According to r2SCAN with half a core hole, an O atom (neighbours Ga at 1.82 Å (which has 4 O), Zn at 1.93 Å (4 O), Ga at 1.93 Å (4 O); 2.91 Å from the defect) at an O vacancy (charge 0; the missing O was bonded to 2 In and 1 Ga; nearest metals Ga at 1.5 Å, In at 1.7 Å, In at 2.2 Å, Ga at 3.3 Å and Ga at 3.5 Å) in a-In–Ga–Zn–O with cation ratio In:Ga:Zn = 1:1:2 (1 eV broadening, energies calibrated against the measured ZnO peak) (remark: not checked against measurements; a learned potential made the glass) has an O K-edge absorption cross section at the 1st of 2 peaks of 1.23 Mb and an O K-edge absorption cross section at the 2nd of 2 peaks of 0.79 Mb.
According to DFT (PBEsol), P at the Cu(111)/Ti(0001) coincidence interface (one solute atom per 0.66 nm², with Ti strained -0.6% and -0.6% to fit a 4:3 surface-cell match at 30° rotation) (remark: the same calculation in r2SCAN missed its lab check; an idealized interface, with no sites tried inside the Ti; the conductor would break within itself first) has a Rice-Wang ΔW<sub>sep</sub> per solute, solute retained on the cleaved Ti surface (< 0 embrittling) of -1.32 eV.
According to r2SCAN+rVV10//rev-vdW-DF2, cleavage of N<sub>2</sub>H<sub>4</sub>* to 2 NH<sub>2</sub>* on Ir(111) at 1.9 EtCp nm⁻² precoverage (simulation cell of 1.61 nm² in the surface plane) (remark: the same calculation in rev-vdW-DF2 missed its lab check on clean surfaces' barriers) has an intrinsic activation energy of the surface step, from the adsorbed reactant of 0.43 eV and a transition-state energy relative to the separately adsorbed products of 1.59 eV.
At the r2SCAN+rVV10//rev-vdW-DF2 level, CH3C(CH2)(CH3)N adsorbed on Mo(110) precovered with 23.2 B per nm² (1.12 nm² cell) (remark: the same calculation in rev-vdW-DF2 missed its lab check on clean surfaces) shows a formation energy E<sub>f</sub> with respect to gaseous CH<sub>4</sub>, NH<sub>3</sub> and H<sub>2</sub> of 2.02 eV and a ΔE<sub>ads</sub> relative to the clean surface (positive = weaker adsorption) of 0.64 eV.
According to PBEsol on r2SCAN+rVV10 geometries, a shorted capacitor of monoclinic (P21/c) Hf0.5Zr0.5O2 (001) between N-ended TiN(111) electrodes (8 cation planes thick, ordered alloy, clamped to the polar phase's lattice, twofold axis a along the polar phase's long axis, rock-salt TiN strained to fit the film, abrupt single-domain model) (remark: the same calculation in HSE06 missed its lab check; an electrode reconstructed) has an electron barrier height averaged over both interfaces of 1.64 eV and a Φ<sub>Bp</sub> (mean of top and bottom interfaces) of 2.13 eV.
According to LAK on r2SCAN geometries, an O atom (bonded to 1 In and 2 Ga; 3.71 Å from the defect) at interstitial H (charge +1; as a hydroxyl; nearest metals Ga at 2.4 Å, In at 2.8 Å, Ga at 2.8 Å, In at 3.0 Å and Ga at 3.1 Å) in amorphous InGaO_x (In/Ga = 1/2) (remark: such values missed their lab check; a learned potential made the glass) has a nuclear quadrupole coupling constant C_Q of ¹⁷O of 5.16 MHz.
At the r2SCAN-D4/SMD//B3LYP-D4 level, the aqueous cleavage of the Si-O bond of Si(OH)2F-OSiH3 (a cluster model of SiO2) by HF2⁻ (6 further explicit waters, etchant at 1 mol/L, associative path) (remark: this method missed its lab check; in ωB97M-V/SMD it lies below a neighboring minimum, so is no barrier from that side) shows a relative free energy of the second transition structure (H transfer) at 25 °C, with the sum of the isolated reactants set to zero of 22.9 kJ/mol.
According to harmonic transition-state theory on r2SCAN+rVV10//rev-vdW-DF2, the reaction SiH3SiH2* → SiH3* + SiH2* on Ni/Si-terminated NiSi(010) (axes b < a < c) (remark: the same calculation in rev-vdW-DF2 missed its lab check on barriers; a pose with a barely broken bond is lower; further bonds break past the saddle) has a log10 of the reverse reaction rate per site in s⁻¹ at unit coverages and 300 °C of 5.7.
At the DD-r2SCAN level, a Cu substitutional on Zr in monoclinic zirconia (spin-polarized, total moment 0 μB at charge state -1 and 1 μB at charge state -2) (remark: the spin is unsure; such barriers missed their lab check, and real ones can be far lower) shows an E<sub>b</sub>,n (classical, CC diagram, q = -1 before capture) of 2.27 eV and a Marcus electron-capture barrier, q = -1 of 2.18 eV.
At the r2SCAN + one-dimensional multiphonon theory with HSE06 coupling level, H at an interstitial site in wurtzite beryllium oxide (P6<sub>3</sub>mc) (μ<sub>tot</sub>(q = +1) = 0 μB, μ<sub>tot</sub>(q = 0) = 1 μB, q = 0 in a metastable atomic configuration) (remark: one charge is never the lowest (negative U); from an extrapolated curve; near or past the s-wave limit, so it only shows fast capture; such values missed their lab check badly, and real capture can be far faster) shows an electron-capture cross section of the +1 charge state at 300 K, direct multiphonon process of 5.8e-13 cm².
At the PBE0-D3(BJ) on r2SCAN+rVV10 geometries level, the reaction Si-O + H2O → Si-OH + H-O of one molecule with one Si-O bond in amorphous TiSi2O6 (at one 1.61 Å bond picked as typical, with the attacked Si bonded to 4 O, and the leaving O to 2 Si at an angle of 134° to the bond) (remark: not checked against measurements; a learned potential made the glass; other bonds change too; the search is unsure in glasses with a metal; counted from a lower form of the glass) shows a reactant complex energy with respect to the isolated molecule and the empty glass of -0.78 eV.
At the TASK level, substitutional Hf on an In site near the amorphous HfO<sub>2</sub>/amorphous In<sub>2</sub>O<sub>3</sub> interface (within a-In<sub>2</sub>O<sub>3</sub>, 1.6 Å beyond interface 1, first shell of 6 O) (remark: one site in one model; shallow levels aren't counted) shows a stable charge q between the valence and conduction band edges of a-In<sub>2</sub>O<sub>3</sub> of 1 e.
At the hybrid DFT (HSE06) level, a complex of H at an interstitial site and a Ga substitutional on Si in 4H-silicon carbide (k configuration on the Si sublattice, M(q = -1) = 1 μ_B, M(q = -2) = 0 μ_B) (remark: one charge is never the lowest (negative U); the pair isn't bound at some charges) shows a (-/2-) level relative to the valence band maximum of 1.63 eV and a (-/2-) level's depth below the conduction band minimum of 1.51 eV.
According to r2SCAN-D4/SMD//B3LYP-D4, Si-N bond breaking by aqueous N(CH<sub>3</sub>)<sub>4</sub>⁺/OH⁻ etchant in the Si nitride model cluster Si(NHSiH<sub>3</sub>)<sub>2</sub>(NH<sub>2</sub>)-NHSiH<sub>3</sub> (microsolvated by 3 additional H2O, c(preassociated etchant) = 1 mol/L, associative path) (remark: this method missed its lab check) has a Gibbs energy change ΔG for forming the prereaction complex from the separated reactants at 25 °C of 19.5 kJ/mol, a free energy of the Si–O bond-forming transition state TS1 relative to the isolated reactants at 25 °C of 45.3 kJ/mol, a G(first intermediate, adduct) − G(separated reactants) at 25 °C of 24.1 kJ/mol, a relative free energy of the second transition structure (H transfer) at 25 °C, with the sum of the isolated reactants set to zero of 34.2 kJ/mol, a relative Gibbs energy of the adduct INT2 (25 °C, separated reactants as zero) of 38.5 kJ/mol and a Gibbs free energy of the product complex relative to the separated reactants at 25 °C of -37.4 kJ/mol.
At the B3LYP-D4/C-PCM level, the first transition state in the aqueous cleavage of the Si-N bond of Si(NH2)(OH)2-NHSiH3 (a cluster model of silicon nitride) by HO2⁻ (keeping its O-O bond) (3 further explicit waters, etchant at 1 mol/L, associative path; at this point: Si-O forms) shows a d(Si–N) for the bond to the leaving group of 1.731 Å, a magnitude of the imaginary wavenumber of 109 cm^-1, a bond-forming Si–O distance of 2.460 Å and an angle between the forming bond and the leaving-group bond of 80 deg.
At the PW6B95-D3(BJ)//ωB97X-D3(BJ) level, the reactant complex of the gas-phase ligand exchange Sb(N(CH3)2)3 + AlH3 → SbH(N(CH3)2)2 + AlH2(N(CH3)2) (singlet) (remark: not checked against measurements) shows a H<sub>rel</sub> (298 K, separated reactants as zero) of -142.6 kJ/mol.
According to r2SCAN+rVV10, one NH3 molecule in amorphous H<sub>12</sub>Si<sub>108</sub> (a-Si:H, 10 at.% H) (at one cell's bottleneck, in a ring of 16 Si atoms, centred 0.81 Å from the nearest atom of the undisturbed glass, closest contact H to H 1.64 Å) (remark: not checked against measurements; a learned potential made the glass; for the intact gas, which may also react with the glass) has an overall permeation barrier along the optimal minimum-energy path (MEP) through the glass, referenced to the isolated gas species of 1.06 eV, an energy barrier for diffusion along the easiest path through the glass (highest point minus lowest-energy site) of 2.22 eV and a zero-point energy (ZPE) correction to the energy barrier for permeation of 0.12 eV.
At the HSE06-D3(BJ)//r2SCAN+rVV10 with a ωB97M-V cluster correction level, the reaction O-SiH(NMe2)2* + MeOH → O-SiH(NMe2)(OMe)* + HNMe2 (co-reactant's ligand exchange; following O-H* + SiH(NMe2)3 → O-SiH(NMe2)2* + HNMe2; the grafted Si is bonded to one O of the surface) on α-cristobalite SiO<sub>2</sub>(101) slab with 4.9 single Si–OH groups per square nanometer of surface (periodic cell with a 1.63 nm² cross section) (remark: not checked against measurements) shows an E<sub>ads</sub> before reaction (negative = bound) of -0.78 eV, a ΔE from infinitely separated reactants to infinitely separated products of -0.41 eV, a reaction energy ΔE<sub>r</sub> before product desorption, referenced to the separated reactants of -0.82 eV and an E<sub>des</sub> of the gas-phase product of 0.42 eV.
According to DFT (r2SCAN), an O atom (bonded to 2 In and 2 Zn; 3.45 Å from the defect) at interstitial H (charge -1; as a hydroxyl; nearest metals Zn at 2.2 Å, In at 2.4 Å, In at 2.5 Å, In at 2.7 Å and In at 3.1 Å) in amorphous InZnO_x (In/Zn = 5/1) (remark: such values missed their lab check; a learned potential made the glass; the structure isn't a minimum in HSE06; it may ionize in a larger cell; metals trap two of the electrons, and in HSE06 such forms are almost never as stable as charge +1; includes a lasting rearrangement of the glass) has a nuclear quadrupole coupling constant C_Q of ¹⁷O of 2.45 MHz and an asymmetry parameter η of the electric field gradient tensor of 0.56.
According to HSE06 on r2SCAN+rVV10 geometries, wurtzite-structure ZnO with 2.08% cation-site occupancy by silicon and 2.08% charge-compensating metal-site vacancies (no applied stress, one quasirandom Zn<sub>46</sub>SiO<sub>48</sub> supercell, single-domain homogeneous reversal by way of the h-BN-type structure) (remark: not checked against measurements) has an activation barrier for ferroelectric switching of 122.1 meV per formula unit.
According to r2SCAN ΔSCF, an O atom (bonded to 1 Ti at 1.97 Å and 2 Zr at 2.09 to 2.10 Å; 0.4 Å from the defect's centre; 2.0 Å into the amorphous ZrO2 from the electrode's outer plane) at an O vacancy (2.0 Å into the amorphous ZrO2 from the electrode's outer plane) in a stack of metal-insulator-metal stack (amorphous ZrO<sub>2</sub>, TiN(001) electrodes, O excess of 5.2 atoms/nm²) (remark: atoms' shifts narrowly missed their lab check; one small model of the interface; includes a wider rearrangement of the stack; atoms move off their sites; the defect has rebonded away from its first site; the oxide's binding energies are probably too high) has a Fermi-level-referenced O 1s binding energy (calibrated with one measured line) of 530.42 eV.
At the harmonic transition-state theory on rev-vdW-DF2 level, ring opening of adsorbed cyclo[C(CH<sub>3</sub>)(NCH<sub>3</sub>)N(CH<sub>3</sub>)Si] to SiC(CH<sub>3</sub>)(NCH<sub>3</sub>)<sub>2</sub>* on Ni(111) (remark: this method missed its lab check on barriers; a bond is so stretched that an adsorbate may be little more than its pieces; probably too high; only an estimate, as no saddle converged; further bonds break past the saddle) shows a log10 of the forward rate coefficient in s⁻¹ at 200 °C of 0.1, a log10 of the forward rate coefficient in s⁻¹ at 300 °C of 2.4 and a log10 of the forward rate coefficient in s⁻¹ at 400 °C of 3.9.
At the binary-encounter-Bethe (BEB) theory on G0W0 levels//ωB97X-D3(BJ) level, gaseous RhCp(CO) (name: carbonyl(cyclopentadienyl)rhodium) (remark: not checked against measurements; a ground state's spin is unsure) shows a total cross section for ionization by electron impact at 8 eV of 0.269 Å², a total cross section for ionization by electron impact at 10 eV of 1.23 Å², a total cross section for ionization by electron impact at 12 eV of 2.70 Å², a total cross section for ionization by electron impact at 15 eV of 5.04 Å², a total cross section for ionization by electron impact at 20 eV of 9.55 Å² and a total cross section for ionization by electron impact at 30 eV of 16.0 Å².
At the PBEsol + harmonic transition-state theory on rescaled r2SCAN geometries and vibrations level, migration of the B interstitial in ZrN (zirconium nitride) (Fm-3m) (in its equilibrium configuration B kicks out a host N atom and occupies its site) (remark: not checked against measurements; most of the impurity would be trapped at vacancies, so a measured diffusivity would be lower) shows a log₁₀[D(100 °C)/(m² s⁻¹)] of -38.7, a log₁₀[D(400 °C)/(m² s⁻¹)] of -24.2, a log₁₀[D(800 °C)/(m² s⁻¹)] of -17.6, an effective activation energy of diffusivity, −k<sub>B</sub> d(ln D)/d(1/T), at 400 °C of 2.39 eV and a log₁₀ of the diffusivity prefactor in m²/s at 400 °C of -6.3.
According to B3LYP-D4/C-PCM, the first transition state in the aqueous cleavage of the Si-O bond of Si(OSiH3)2(CH3)-OSiH3 (a cluster model of a low-k organosilicate) by water (helped by F⁻) (3 further explicit waters, etchant at 1 mol/L, associative path; at this point: Si-O forms) has an angle between the forming bond and the leaving-group bond of 175 deg.
At the DFT (r2SCAN) level, a Cu substitutional on Ni in Ni<sub>2</sub>Si (dinickel silicide) (Pnma) (most favorable crystallographically distinct site, rich conditions limited only by the pure elements or spontaneous vacancies, no other intermetallics or compounds included) (remark: not checked against measurements) shows a solution energy of Cu under Ni-rich conditions, relative to bulk Cu of 0.76 eV and a solution energy of Cu under Si-rich conditions, relative to bulk Cu of -0.03 eV.
At the HSE06 (relaxed in HSE06) level, F on O's site in amorphous Ga-Zn oxide (Ga:Zn = 5:1) (at an O site originally bonded to Ga at 1.81 Å, Ga at 1.87 Å, Ga at 1.96 Å) (remark: a learned potential made the glass; not checked against measurements; one site in one model; one of its charges may have a lower form; includes a lasting rearrangement of the glass) shows a (+/-) level's depth below the conduction band minimum of -0.09 eV.
According to r2SCAN molecular dynamics, one impact of a neutral 50 eV Ar atom on Si0.5Ge0.5(100)-(2×1), with one Cl on each dimer atom (incident at 75° from the normal, on a line that passes 1.96 Å from Cl 2.0 Å above the top and 1.78 Å from Cl 1.9 Å above the top, slab at 0 K, depths below the host's highest atom, negative above it) (remark: one trajectory, not a mean) has a kinetic energy of the substrate at t = 0.8 fs of 0.00 eV, a kinetic energy of the substrate at t = 5 fs of 0.00 eV, a kinetic energy of the substrate at t = 9.2 fs of 0.00 eV, a kinetic energy of the substrate at t = 13.4 fs of 0.00 eV, a kinetic energy of the substrate at t = 17.6 fs of 0.00 eV and a kinetic energy of the substrate at t = 21.7 fs of 0.00 eV.
According to DFT (r2SCAN), an O atom (neighbours Ga at 1.86 Å (which has 4 O), In at 2.23 Å (5 O), In at 2.26 Å (6 O), In at 2.59 Å (6 O); 2.4 Å from the defect) at an O vacancy (charge +2; the missing O was bonded to 3 In and 1 Ga; nearest metals In at 1.9 Å, In at 2.2 Å, Ga at 2.4 Å, In at 2.6 Å and In at 3.3 Å) in amorphous InGaO_x (In/Ga = 3/1) (remark: not checked against measurements; a learned potential made the glass; without the cell's charged background, about 0.2 eV higher per unit of positive charge; with the core hole its sign may differ) has an initial-state O 1s core-level shift (CLS) from the mean O binding energy in the defect-free film of 0.87 eV and an initial-state chemical shift of the O 1s XPS binding energy from the same atom's defect-free value of 1.08 eV.
At the r2SCAN+rVV10 level, an unsupported (0001) film of hexagonal (P-3m1) La<sub>2</sub>O<sub>3</sub>, 6 cation layers thick (indexed on a 3.9 × 3.9 × 6.1 Å cell, 2×2 cell, bare, doped with 1 Hf for La and 1 N for O per 53 Å² cell, dopants in the outermost cation layer) (remark: not checked against measurements; includes a lasting rearrangement of the host) shows a solution energy (taking up monoclinic HfO2 and NH3 and giving off hexagonal La2O3 and H2O) of 3.272 eV per Hf and a change in vacuum-level discontinuity on dopant incorporation (surface near the dopants minus remote surface) of -0.44 eV.
At the r2SCAN on r2SCAN+rVV10 geometries level, an antipolar o-Hf<sub>0.5</sub>Zr<sub>0.5</sub>O<sub>2</sub> (100) film (Pbca, freestanding, 6 cation layers thick) (indexed with a = 10.0 Å, b = 5.2 Å, c = 5.1 Å, Hf and Zr on alternating planes, each surface with 2 × (2 F in place of one O) per 27 Å²) (remark: not checked against measurements; the bare film is only metastable) shows an oxygen-to-fluorine substitution energy of the bare film per O replaced by 2 F (reactant HF, byproduct H<sub>2</sub>O, negative if favorable) of -2.601 eV.
According to rev-vdW-DF2, the band of the antisymmetric N-H stretch of NH2 bonded to Si (the lower in wavenumber of 2 such; one mode per cell) at the reacting site before the step N-H* + Hf(NMe2)4 → N-Hf(NMe2)3* + HNMe2 on amorphous Si<sub>3</sub>N<sub>4</sub> surface terminated with 4.3 NH<sub>2</sub> and 4.3 NH groups per nm² (lateral cell size 1.2 nm²) (remark: one small patch, and a learned potential made the glass) has a mean internuclear distance r of the bonds taking part in the stretch of 1.023 Å.